First-principles data

Task: estimate the WC result for SnGaCuAg₅ (space group Pmm2).
Answer: mean density of states in a window of roughly ±0.2 eV centred on E_F 0.272 states/eV per atom

Q: What does PBE give for NbTiLaKO₆ (space group F4̄3m) (+1.6% uniaxial deformation along [111], cell otherwise fixed)?
A: The mean density of states in a window of roughly ±0.2 eV centred on E_F is 0.204 states/eV per atom.

Task: estimate the PBE result for fluorite-type PtGa2 (space group Fm-3m).
Answer: mean density of states in a window of roughly ±0.2 eV centred on E_F 0.377 states/eV per atom and average band velocity magnitude at E_F 10.65 10⁵ m/s

Q: What does rSCAN give for ZnPtTaZr (space group P4mm)?
A: The mean density of states in a window of roughly ±0.2 eV centred on E_F is 0.853 states/eV per atom and the average band velocity magnitude at E_F is 4.097 10⁵ m/s.

Task: estimate the PBE result for Ca₂OsCuO₆ (space group Fm3̄m).
Answer: mean density of states in a window of roughly ±0.2 eV centred on E_F 0.578 states/eV per atom and degree of spin polarisation around E_F 37.71 %

Task: estimate the LDA result for VZrO₄ (space group P3̄m1).
Answer: mean density of states in a window of roughly ±0.2 eV centred on E_F 0.463 states/eV per atom, degree of spin polarisation around E_F 99.93 % and maximum local spin moment 0.901 μB

Q: What does PBEsol give for Al₂PtNb (space group I4̄m2)?
A: The mean density of states in a window of roughly ±0.2 eV centred on E_F is 0.775 states/eV per atom and the average band velocity magnitude at E_F is 3.276 10⁵ m/s.

Q: What does PBE give for a freestanding sheet of SnZrSe₄ (uniaxially strained in-plane by +2%, normal to a shortest lattice vector, remaining dimensions unchanged)?
A: The mean density of states in a window of roughly ±0.2 eV centred on E_F is 0.193 states/eV per atom.